Computed values

* third transition state in the aqueous cleavage of the Si-O bond of Si(OSi(OH)3)2(OH)-OSi(OH)3 (a cluster model of SiO2) by H3PO4, 3 further explicit waters, etchant at 1 mol/L, associative path; at this point: Si-O breaks: B3LYP-D4/C-PCM Si-O distance (bond to the leaving group) 2.205 Å, magnitude of the imaginary frequency 80 cm-1
* MoBr<sub>4</sub> adsorbed on Mo(110) already carrying 10.7 NH adsorbates per square nanometre, surface cell area 1.12 nm²: rev-vdW-DF2 (remark: this method missed its lab check on clean surfaces; an adsorbed state may be short-lived) adsorption energy (negative if bound) -3.16 eV
* solid Fe2(C3H6Se2)(CO)6 (C3H6Se2 has SMILES [Se-]CCC[Se-]), molecular crystal, space group P21, 2 formula units per primitive cell, an ordered model of a disordered crystal: rev-vdW-DF2 (remark: this method missed its lab check on differences between like compounds) change in zero-point energy on sublimation -2.9 kJ/mol
* α-cristobalite SiO<sub>2</sub>(101) with 4.9 single Si-OH groups per nm², reaction O-H* + VO(OiPr)3 → O-V(OH)(OiPr)3* (addition across a double bond), 1.63 nm² surface cell: HSE06-D3(BJ)//r2SCAN+rVV10 (remark: not checked against measurements) activation barrier (from the adsorbed state) 1.27 eV, transition-state energy (relative to the separated reactants) -0.13 eV, reverse barrier 0.43 eV, overall barrier (largest rise from any state to a later one) 1.27 eV